First-principles data

compound; symmetry; system; functional; atomic volume [Å^3/atom]
CuHg2GaSe2S2; Cm; 2 + 2 superlattice; r²SCAN; 23.8
KCs5SbAs; #187; 1 + 1 superlattice; GGA-PBEsol; 48.2
MgSiAsP; #81; 2 + 2 superlattice; GGA-PBEsol; 22.0
WMoBa2O8; #13; 2 + 2 superlattice; SevenNet-l3i5 (machine-learned potential); 17.6